Simulation summary

Crystal & Case & Theory & Mean Born effective charge of Hf [e] & Mean Born effective charge of O [e] & Mean Born effective charge of Se [e] \\
\hline
monoclinic (P21/c) HfO2 with Se on 1.56% of the anion sites & stress-free, Hf32O63Se cell & r2SCAN+rVV10 & 5.15 & -2.59 & -1.68 \\